Calculations on the complex formed by boron incorporated on the gallium sublattice and the nitrogen self-interstitial in gallium mononitride (charge 0, spin 1/2, about Cs symmetry, nucleus: B with 4 N at 1.50 to 1.65 Å, part of the defect, 1.5 Å from the atom with the most spin) with r2SCAN on HSE06 geometries yield a ¹¹B nuclear quadrupole coupling eQV_zz/h of -0.56 MHz and a Voronoi spin population of the atom of -0.004 electrons. Calculations on the reaction HfI4 → HfI3* + I* at a full inhibitor layer of butylphosphonic acid (bound by BuPO3H2 → PC4H10O3* + ½ H2; 5.4 per nm²), less one molecule per cell, on bare W(110) slab (1.48 nm² cell) with r2SCAN+rVV10 (remark: the inhibitors move aside, over an unknown barrier; the reference layer relaxed to a lower form) yield a Hf–I distance between the reacting atoms in the transition state of 3.66 Å and an I–W distance between the reacting atoms in the transition state of 2.79 Å.